First-principles data

crystal; space group; system; functional; work function [eV]
tetragonal Au5Cu3; P4/mmm; (110) face, 10.0 Å thick film; r²SCAN+SOC; 4.91